DFT results

DFT-r2SCAN run on PdAuIn [#107], -0.75% uniaxial strain along [001] finished: cell length a = 3.482 Å, unit-cell parameter c = 8.765 Å, calculated density = 13.07 g/cm^3, average nearest-neighbor distance ⟨d_NN⟩ = 2.842 Å, minimum distance from Au to its nearest neighbors = 2.880 Å, largest Au–ligand distance in the first coordination shell = 2.885 Å
DFT-r2SCAN run on Zr2Hf2C3N [#166] finished: E_form = -1.38 eV/atom
DFT-r2SCAN run on CoNiSi2 [P21], +1.2% biaxial strain in the (010) plane finished: largest Ni–ligand distance in the first coordination shell = 2.769 Å, lattice strain Δd/d_0 of the (010) planes = -1.023 %
DFT-PBEsol run on Y2Pd6Al [#12] finished: E_form = -0.85 eV/atom
DFT-HSE06 run on KInMo2O8 [#164] finished: E_form = -2.02 eV/atom
optB88-vdW run on Pb4CdSe3Te2 [#166] finished: calculated bandgap energy = 0.59 eV
EAM (force field) run on Co3Ni2 [#166] finished: bulk modulus K = 178 GPa
DFT-r2SCAN run on Cu3MnO4 [#65] finished: E_form = -0.96 eV/atom
DFT-HSE06 run on CuMoFe2Pt4 [#123], +1.5% biaxial strain in the (001) plane, other dimensions held finished: magnetization M = 0.95 μ_B/atom
DFT-PBEsol run on BeAg2SnTe3S [#1] finished: E_form = -0.21 eV/atom
GFN1-xTB (tight binding) run on ordered Sn0.5Si6.5Pb [#111], +2.4% biaxial strain in the (001) plane, other dimensions held finished: E_strained − E_unstrained = 12.80 meV/atom, average in-plane normal stress (+ tensile, − compressive) = 3.211 GPa
r²SCAN+D3(BJ) run on Na2La2SbCl5 [#139], at 1 GPa finished: volume change = -4.229 %
DFT-r2SCAN run on LiHg2InSe2S2 [#81], -1% biaxial strain in the (001) plane finished: m_h* (harmonic average over directions) = 0.335 m0, E_strained − E_unstrained = 0.821 meV/atom, average in-plane normal stress (+ tensile, − compressive) = -0.470 GPa
TASK run on AgBC4N4 [#215], at 3 GPa (remark: doubtful) finished: m_h* (harmonic average over directions) = 4.002 m0
DFT-HSE06 run on MgZr4N5 [#71], +3% biaxial strain in the (001) plane finished: volume per atom = 12.1 Å^3/atom
DFT-r2SCAN run on BaTa2O6 [#12] finished: calculated bandgap energy = 4.46 eV [observed: BaTa2O6 (orthorhombic): band gap 4.1 eV]
r²SCAN+D3(BJ) run on CSe2 [#205], at 0.5 GPa finished: volume per atom = 28.3 Å^3/atom
DFT-PBEsol run on N-Nb2O5, +2% biaxial strain in the (001) plane, other dimensions held finished: calculated smallest direct gap = 1.955 eV [observed: unstrained Nb2O5 (orthorhombic, Pbam): band gap 3.5 eV]
DFT-PBEsol run on Au5Zn [#189], -1.5% uniaxial strain along [0001] finished: volume per atom = 16.7 Å^3/atom
DFT-PBEsol run on HfTi3Si2C6 [P3m1] finished: E_form = -0.08 eV/atom
DFT-PBEsol run on InWN3 [#26] finished: calculated density = 9.180 g/cm^3, average nearest-neighbor distance ⟨d_NN⟩ = 1.943 Å, cell length a = 3.569 Å, unit-cell parameter c = 5.680 Å, avg. NN distance at the In site (8 neighbors) = 2.543 Å
DFT-r2SCAN run on BaSrHfS4 [Cmcm] finished: calculated bandgap energy = 1.05 eV
rev-vdW-DF2 run on PdS2Cl6 [#2] finished: cell length a = 4.318 Å, lattice parameter b = 6.689 Å, unit-cell parameter c = 8.151 Å, calculated density = 2.830 g/cm^3, average nearest-neighbor distance ⟨d_NN⟩ = 2.137 Å
TASK run on HIrS2 [#31] finished: m_h* (harmonic average over directions) = 0.310 m0, median of the energy distribution of optical transitions = 3.865 eV